V (Im-3m): theory against experiment

Cohesive energy
- lab: 5.3 eV per atom (0 K)
- lab: 502 kJ/mol, or 5.2 eV per atom (heat of atomization)
- calculated, r2SCAN: 4.67 eV/atom
- calculated, PBE: 5.38 eV/atom
- calculated, r²SCAN+rVV10: 4.93 eV/atom

Young's modulus
- lab: 127.6 GPa (isotropic)
- lab: 130 GPa (bcc)
- lab: 127 GPa
- calculated, PBE: 100 GPa
- calculated, PET-OMat-S (machine-learned potential): 34.67 GPa
- calculated, PBEsol: 100 GPa
- calculated, WC: 94.4 GPa
- calculated, BEEF-vdW: 94.5 GPa
- calculated, r²SCAN+D4: 84.5 GPa
- calculated, CHGNet 0.3.0 (machine-learned potential): 128.6 GPa
- calculated, AM05: 105 GPa
- calculated, r2SCAN: 85.6 GPa
- calculated, vdW-DF-cx: 89 GPa
- calculated, LDA: 76.1 GPa
- calculated, r²SCAN+rVV10: 88 GPa
- calculated, PET-MAD-S 1.6 (machine-learned potential): 69.67 GPa
- calculated, rev-vdW-DF2: 78.8 GPa

Density
- lab: 6.09 g/cm³ (298 K, X-ray density)
- calculated, r²SCAN+rVV10: 6.43 g/cm³
- calculated, PBEsol: 6.529 g/cm³
- calculated, PBE: 6.281 g/cm³
- calculated, r2SCAN: 6.38 g/cm³
- calculated, derived from the RPA on the volume (on r²SCAN's orbitals): 6.14 g/cm³